Simulation summary

According to harmonic transition-state theory on optB88-vdW//rev-vdW-DF2, Ir(acac)3* → Ir(CH3C(O)CC(CH3)O)(acac)2* + H* on O-modified Ir(211) (O coverage 5.5 nm⁻²) (1.82 nm² cell, acac: acetylacetonate) (remark: the same calculation in rev-vdW-DF2 missed its lab check on clean surfaces' barriers; the layer rearranges into a higher form than its reference, and a lower one may exist; the search may have missed a lower arrangement of the layer; may be too fast, as any rise to the separated fragments isn't counted) has a base-10 logarithm of the forward reaction rate constant in s⁻¹ at 200 °C of 1.5, a base-10 logarithm of the forward reaction rate constant in s⁻¹ at 300 °C of 3.6 and a base-10 logarithm of the forward reaction rate constant in s⁻¹ at 400 °C of 5.0.
According to harmonic transition-state theory on RPBE//rev-vdW-DF2, the reaction Rh(EtCp)(CO)2* + O* → Rh(CO)2* + cyclo[C(CH2CH3)(O)CHCHCHCH]* on Rh(111) precovered with 7.6 O per nm² (slab cell with a surface area of 1.57 nm²) (remark: the layer rearranges into a higher form than its reference, and a lower one may exist; the layer has a lower arrangement that the search missed; the barrier may be too high, as the path starts above the reactants' lowest state; the search may have missed a lower arrangement of the layer; the path may rise further; the barrier may be too low, as DFT didn't follow the whole path; a lower path may have been missed; only an estimate, as no saddle converged; may be too fast, as any rise to the separated fragments isn't counted) has a log10 of the forward rate constant in site⁻¹ s⁻¹ at 200 °C and unit coverages of -23.5, a log10 of the forward rate constant in site⁻¹ s⁻¹ at 300 °C and unit coverages of -17.3 and a log10 of the forward rate constant in site⁻¹ s⁻¹ at 400 °C and unit coverages of -12.9.